DFT results

## amorphous In-Zn oxide (In:Zn = 2:1), O atom (neighbours In at 2.16 Å (which has 4 O), In at 2.18 Å (5 O), In at 2.21 Å (6 O), In at 2.21 Å (6 O); 2.53 Å from the defect) at an O vacancy holding one H (charge -1; as H on metal; the missing O was bonded to 3 In; nearest metals In at 1.7 Å, In at 2.3 Å, In at 2.5 Å, In at 3.0 Å and In at 3.0 Å)
r2SCAN ΔSCF results
remark: not checked against measurements; a learned potential made the glass; the structure isn't a minimum in HSE06; it may ionize in a larger cell; metals trap two of the electrons, and in HSE06 such forms are almost never as stable as charge +1; without the cell's charged background, about 0.2 eV higher per unit of positive charge
core-electron binding energy shift ΔCEBE of O 1s from the O mean in the defect-free film: 0.11 eV

## decomposition of surface-bound CH3OH to surface-bound CH2OH and H on Ir(211) with 9.1 coadsorbed CO per nm², slab area 1.09 × 10⁻¹⁴ cm² per cell
harmonic transition-state theory on optB88-vdW//rev-vdW-DF2 results
remark: the same calculation in rev-vdW-DF2 missed its lab check on clean surfaces' barriers; the layer rearranges into a higher form than its reference, and a lower one may exist
base-10 logarithm of the per-site reverse rate constant in s⁻¹ at 300 °C and unit coverages: 7.7

## polar orthorhombic (Pca21) HfO2 with N on 3.12% of the anion sites and F on 3.12% of the anion sites, stress-free, Hf32O60N2F2 cell, uniform polarization reversal through the tetragonal structure
LDA results
remark: not checked against measurements; the tetragonal structure is distorted
ferroelectric switching energy barrier: 81.7 meV per formula unit
total energy change on polarization reversal with the dopant configuration frozen: -0.1 meV per formula unit
switched charge density along c divided by two (P_s): 53.7 μC cm⁻²

## hydroxylated α-cristobalite SiO2(101) (single silanols, 4.9 OH/nm²), loss peak (mostly the O-H stretch of hydrogen-bonded OH bonded to La and Si; the higher in wavenumber of 2 such) in the infrared difference spectrum (after less before, reacting groups only, field normal to the surface, 20 cm-1 line width) of the step La-O-H* + Hf(NMe2)4 → La-O-Hf(NMe2)3* + HNMe2 (earlier: LaCp3 binds at O-H and loses Cp as CpH, then H2O replaces the grafted group's Cp with OH, releasing CpH (twice)), computational cell 1.6 nm² in area
r2SCAN+rVV10 results
remark: not checked against measurements; other bonds also changed, which the equation doesn't show; the product may have lower forms
decrease in IR intensity per cell (single-line equivalent, matched by peak height): 380 km/mol

## Si (silicon), substitutional gold dopant neighboring a substitutional bismuth dopant, spin magnetic moments of 0 and 1 μB in charge states 0 and -1, respectively
HSE06 results
remark: the spin is unsure; such barriers missed their lab check, and real ones can be far lower
classical electron-capture energy barrier from the crossing of the configuration-coordinate curves, initial charge 0: 0.27 eV
Marcus barrier height for electron trapping at the defect with charge 0: 0.21 eV
Marcus-theory energy barrier to hole capture, initial charge -1: 0.85 eV

## hydroxylated (0001)-oriented α-Al2O3 slab with 5.1 singly coordinated and 5.1 bridging OH groups per nm², N atom (in C4H13N2Si; bonded to 2 C and Si; accepting an H bond from O) of the adsorbed product of the step O-H* + SiH(NMe2)3 → O-SiH(NMe2)2* + HNMe2, coverage = 0.73/nm2
r2SCAN ΔSCF on r2SCAN+rVV10 geometries results
remark: its lab check passed, but had no case like this; the product may have lower forms
E_B(N 1s) (adsorbate-free surface E_vac = 0, calibrated to one experimental line): 403.97 eV

## wurtzite BeO with 8.33% Mg on the cation sublattice, 0 GPa, Be44Mg4O48 quasirandom supercell, single configuration
HSE06 on r2SCAN+rVV10 geometries results
remark: this method missed its lab check
calculated E_gap (counting any defect levels): 8.81 eV

## β-gallium oxide, substitutional lithium impurity at the gallium site neighboring a substitutional nitrogen impurity at the oxygen site, charge +2, spin 1/2, on the Ga site with 4 O at a mean 1.84 Å and the O site with 3 Ga at a mean 1.87 Å, about C1 symmetry, nucleus: Li with 4 O at 1.73 to 2.12 Å, 1 N at 2.15 Å and 1 Ga at 2.42 Å, part of the defect, 2.15 Å from the atom with the most spin
HSE06 results
integrated p spin density inside the atomic PAW sphere: 0.001 electrons

## bare Cu(111), surface Cu atom (bonded to 9 Cu, and to C of the adsorbate; level with the adsorbate-free surface's top heavy atom; one of 2 alike) beside intact adsorbed 3-hexyne, coverage 0.67 per nm²
RPBE ΔSCF on r2SCAN+rVV10 geometries results
remark: its lab check passed, but had no case like this
binding energy of the Cu 2p3/2 photoemission line (zero at the Fermi level, calibrated using one measured line): 932.73 eV
XPS chemical shift of Cu 2p3/2 from the substrate component: -0.08 eV

## O-site Cl in amorphous Ga-Zn mixed oxide ([Ga]:[Zn] = 1:1), averaged across sites
DD-PBE0 results
remark: a learned potential made the glass; not checked against measurements; a lower hop is often missed; one hop doesn't show how mobile it is
smallest single-hop migration energy barrier for Cl at charge +1: 1.64 eV

## N* on Ru(0001) with 2.9 pre-adsorbed PF3* per nm², slab area 1.02 × 10⁻¹⁴ cm² per cell
RPBE//rev-vdW-DF2 results
remark: the same calculation in rev-vdW-DF2 missed its lab check on clean surfaces
energy of formation from NH3(g) and H2(g): 0.16 eV
adsorption energy penalty vs. the clean surface (positive = weaker binding): 0.10 eV

## O vacancy in amorphous In–Ga–Zn–O with a cation ratio In:Ga:Zn of 1:1:2, N = 162 atoms, sample 2
HISS + transition-state theory with r2SCAN prefactors results
remark: a learned potential made the glass; not checked against measurements
log₁₀ D_q (cm² s⁻¹), q = +2, at 100 °C: -19.9
log₁₀ D_q (cm² s⁻¹), q = +2, at 200 °C: -16.0